Formula & Symmetry & System & Functional & Volume [Å³/atom] \\
\hline
FeCo$_{2}$Sn & P4/mmm, No. 123 & +1.6% isotropic strain within the (001) plane & r2SCAN & 13.6 \\
Cs$_{2}$SnCl$_{2}$At$_{2}$ & I4/mmm, No. 139 & - & SCAN & 43.6 \\